Calculated properties

At the DFT-r2SCAN level, a Ga atom (neighbours O at 1.86, 1.86, 1.87 and 1.90 Å; nearest metal Zn at 2.76 Å; 1.98 Å from the defect) at an O vacancy (charge +2; the missing O was bonded to 2 Ga and 1 Zn; nearest metals Ga at 2.0 Å, Zn at 2.5 Å, Zn at 3.1 Å, Ga at 3.2 Å and Zn at 3.4 Å) in amorphous mixed oxide of indium, gallium and zinc in the atomic proportions 1:3:6 (remark: such values missed their lab check; a learned potential made the glass; includes a lasting rearrangement of the glass) shows a ⁷¹Ga quadrupolar coupling constant C_Q of 28.9 MHz and a quadrupolar asymmetry of 0.34.
At the HISS + one-dimensional multiphonon theory with HSE06 coupling level, a vacancy–Al defect pair (VO–AlGa) in beta-gallia (3 Ga around the O site (mean 1.91 Å) and 6 O around the Ga site (mean 2.00 Å), M = 1 μ_B for charge +1, 0 μ_B for charge 0, charge 0 in its metastable form) (remark: one charge is never the lowest (negative U); the pair isn't bound at some charges; one vibration describes it poorly; the host also self-traps holes; such values missed their lab check badly, and real capture can be far faster) shows a hole-capture cross section of the 0 charge state at room temperature, direct multiphonon process of 3.9e-19 cm².
At the HSE06 on r²SCAN geometries level, an In atom (bonded to 6 O; 3.52 Å from the defect) at an O vacancy with one H 2.5 Å away (charge -1; as H on metal; the missing O was bonded to 3 In; the metals nearest to the vacant site are In at 1.6 Å, In at 1.9 Å, In at 2.2 Å, Ga at 3.2 Å and In at 3.5 Å) in amorphous In-Ga oxide (In:Ga = 1:1) (remark: such values missed their lab check, which had only other elements; a learned potential made the glass; metals trap two of the electrons, and in HSE06 such forms are almost never as stable as charge +1) shows a ¹¹⁵In quadrupolar coupling constant C_Q of -391 MHz.
According to TASK, Si on C's site near the interface of nitrided SiO2 on the polar faces of 4H-SiC (0.4 Å into the 4H-SiC from interface 2, the C face, (000-1), of 4H-SiC against nitrided SiO2, at a site bonded to 1 O + 3 Si) (remark: one site in one model; one charge is only metastable; a charge may be bound only by the small cell; the same calculation in HSE06 missed its lab check) has a defect level (0/-1) above EV of 4H-SiC of 3.53 eV and a defect level (-1/-2) above EV of 4H-SiC of 3.73 eV.
At the harmonic transition-state theory on optB88-vdW//rev-vdW-DF2 level, Mo(CH2CHCHCH2)3* → Mo(CH2CHCHCH2)2(CH2CHCCH2)* + H* on Mo(110) already carrying 9.1 × 10¹⁴ CO/cm² (1.75 nm² of surface per periodic cell) (remark: the same calculation in rev-vdW-DF2 missed its lab check on clean surfaces' barriers; any barrier to entering the layer is left out; may be too fast, as any rise to the separated fragments isn't counted) shows a base-10 logarithm of the reaction probability per incident gas molecule at 300 °C, if not blocked by the layer of -5.1.
At the r²SCAN+rVV10 level, an Al atom (bonded to 3 C, and to O of the surface) of intact adsorbed Al(iPr)3 on α-cristobalite SiO2(101) with 4.9 single silanols per nm² (coverage 0.61 per nm²) shows a shortest Al–C bond length of 1.99 Å, a distance from Al to its farthest bonded C neighbor of 2.01 Å, an Al–O bond length to the surface of 2.00 Å and a height above the topmost non-hydrogen atom of the adsorbate-free surface of 1.8 Å.
According to harmonic transition-state theory on rev-vdW-DF2, Al(CH3)3Cl(a) → Al(CH3)2Cl(a) + CH3(a) on the rhodium (100) surface (remark: this method missed its lab check on barriers; further bonds break past the saddle) has a log10 kf(200 °C) in s⁻¹ of 11.8, a log10 kf(300 °C) in s⁻¹ of 12.0, a log10 kf(400 °C) in s⁻¹ of 12.1 and a base-10 logarithm of the per-site reverse rate constant in s⁻¹ at 300 °C and unit coverages of 0.6.
At the DFT-r2SCAN level, a vacancy of N next to interstitial H in wurtzite GaN (space group P63mc) (charge +2) (remark: such values missed their lab check; the H fills the vacancy) shows an initial-state contribution to the N 1s XPS binding-energy shift from the pristine crystal, averaged over 3 atoms 3.1 Å from the defect centre of 0.95 eV, a mean N 1s BE shift vs. defect-free bulk in the initial-state approximation (6 atoms 3.2 Å from the defect centre, lower-valued of 2 groups at this distance) of 0.96 eV, an initial-state N 1s core-level binding energy shift relative to the pristine crystal, averaged over 2 atoms at 3.2 Å from the defect center (higher value of 2 inequivalent site types at that distance) of 1.01 eV and a N 1s XPS binding energy shift from the pristine host (initial-state approximation, one atom 3.3 Å away from the defect center) of 1.01 eV.
At the DFT-HSE06 level, C on Si's site next to Ge on Si's site in β-Si3N4 (space group P63/m) (charge -1, spin 1/2, about C1 symmetry, nucleus: N with 2 Si at 1.63 Å, 2.45 Å from the atom with the most spin) shows a Np↑ − Np↓ in the atom's PAW sphere of 0.016 electrons.
At the r²SCAN-D4//ωB97X-D3(BJ) level, the gas-phase protolysis IrCl(CO)3 + H2O2 → Ir(OOH)(CO)3 + HCl (remark: the same calculation in ωB97M-V missed its lab check on activation energies; the saddle lies below the separated products) shows an activation enthalpy ΔH‡ at 298 K for the singlet pathway from isolated reactants of 39.7 kJ/mol.
At the r²SCAN on HSE06 geometries level, a N–Al defect pair (NGe–AlGe) in diamond-cubic germanium (at the measured lattice, charge -1, spin 1/2, about Cs symmetry, nucleus: Ge with 4 Ge at 2.45 Å, 6.2 Å from the atom with the most spin, mean of 2 alike) (remark: this charge is never the stable one) shows an atomic spin population (Voronoi partitioning) of 0.021 electrons.
According to r²SCAN+rVV10, the reaction NH3 → NH2* + H* (dissociative adsorption) on pristine TiN(100) surface (cell cross-section 1.16 nm² parallel to the surface) (remark: this method missed its lab check on barriers; its electronic state is in doubt) has an activation barrier relative to the adsorbed state of 1.04 eV, a ΔE‡ measured from the infinitely separated reactants of 0.11 eV and an energy barrier of the reverse step of 0.08 eV.